compound; symmetry; functional; result
Bi2CaB4O10; P-1, no. 2; r2SCAN shifted to the HSE06 gap + SOC; "index of refraction at 3° to the b-axis for a wavelength of 589 nm 1.94; refractive index at 589 nm at 49° to the c axis 2.00; RI at 589 nm (vibration direction 32° from a) 2.01"
CaHfB2O6; R-3, no. 148; DFT (r2SCAN); "Hf quadrupolar coupling constant C_Q (absolute value) 593 MHz; frequency of the uppermost Hf NQR line 127 MHz; V_zz(B) 2.74 ×10²¹ V/m²; asymmetry parameter η of the B EFG tensor 0.00; B quadrupolar coupling constant C_Q (absolute value) 2.69 MHz; frequency of the uppermost B NQR line 1.35 MHz"
Ta4Ru5Zn; P4/mmm; DFT (r2SCAN); "ε″ (interband, 0.5 eV) 52; ε″ (interband, 0.75 eV) 44; ε″ (interband, 1 eV) 28; ε″ (interband, 1.25 eV) 24; ε″ (interband, 1.5 eV) 19; ε″ (interband, 2 eV) 23"
Cu3YCa; Cmcm, no. 63; DFT (r2SCAN); "partial DOS of Ca 3d states at E_F per eV and Ca atom 0.52; partial DOS of Y 4d states at E_F per eV and Y atom 1.14; partial DOS of Cu 3d states at E_F per eV and Cu atom 0.074"